DFT results

When Al2O3 (phase not stated) is measured, the mean surface energy is 0.905 J/m² (polycrystal). When Al$_{2}$O$_{3}$ (11-20) (R-3) (t$_{film}$ = 7.3 Å) is calculated with GGA-PBE, the γ$_{surf}$ is 1.62 J m-2. Experiment gives Ti (P63/mmc) a mean surface energy of 1.7 J/m². We ran spline MEAM (force field) on Ti (11-20) (P6/mmm) (t$_{film}$ = 11.3 Å) and found that its γ$_{surf}$ is 1.58 J m-2.